First-principles data

hybrid DFT (HSE06) predicts that a regular C-C bond with added 2 F near the interface of SiO2 on the polar faces of 4H-SiC (model 4) (1.1 Å into the 4H-SiC from interface 1, the Si face, (0001), of 4H-SiC against SiO2) (remark: one site in one model; the defect moves or rebonds away from this site; not checked against measurements) has a binding energy (positive if bound) relative to 2 separate atoms of interstitial F 7.2 Å into the 4H-SiC (Fermi level at the VBM of 4H-SiC) of 4.52 eV and a binding energy (positive if bound) relative to 2 separate atoms of interstitial F 7.2 Å into the 4H-SiC (Fermi level at mid-gap of 4H-SiC) of 5.38 eV.